Computed values

Q: What does the free ion's multiplets give for YbIrIn5 (P4/mmm)?
A: The 300 K effective moment of the f-block ion in the free-ion limit is 0.00 μ_B.

Q: What does the free ion's multiplets give for DyAs (dysprosium arsenide) (Fm-3m)?
A: The 300 K effective moment of the f-block ion in the free-ion limit is 10.6 μ_B.

Task: estimate the the free ion's multiplets result for YbCu2Ge2 (I4/mmm).
Answer: 300 K effective moment of the f-block ion in the free-ion limit 4.5 μ_B